m-HfO$_{2}$, lanthanum–tungsten complex (La$_{Hf}$–W$_{Hf}$), charge -1, spin 1, about C1 symmetry, nucleus: La with 7 O at 2.24 to 2.45 Å, part of the defect, 3.36 Å from the atom with the most spin by HSE06 hybrid DFT → net spin on the atom (in its Voronoi cell) 0.002 electrons, net f spin on the atom (in its PAW sphere) 0.001 electrons
3C-SiC [F-43m], Pt on Si's site, 3C polytype, charge 0, spin 1, about Cs symmetry, nucleus: C with 4 Si at 1.88 to 1.89 Å, 4.76 Å from the atom with the most spin, mean of 4 alike, the lower in isotropic coupling's size of 2 such by r²SCAN on HSE06 geometries (remark: the ground state is unsure) → net spin on the atom (in its Voronoi cell) 0.011 electrons
ordered Hf$_{0.5}$Zr$_{0.5}$O$_{2}$ [No. 7], lanthanum–tantalum complex (La$_{Hf}$–Ta$_{Hf}$), polar orthorhombic phase, Hf and Zr in alternate (001) planes, charge +1, spin 1/2, about C1 symmetry, nucleus: Hf with 7 O at 2.03 to 2.26 Å, 2.1 Å from the atom with the most spin by DD-PBE0 on HSE06 geometries (remark: a lower, rearranged state exists) → net spin on the atom (in its Voronoi cell) -0.012 electrons
diamond cubic Si [Fd-3m], Te on Si's site next to Zn on Si's site, charge +1, spin 1/2, about Cs symmetry, nucleus: Si with 3 Si at 2.32 to 2.36 Å and 1 Zn at 2.39 Å, with the most spin, mean of 2 alike by r²SCAN on HSE06 geometries (remark: probably depends on the cell's size) → net spin on the atom (in its Voronoi cell) 0.110 electrons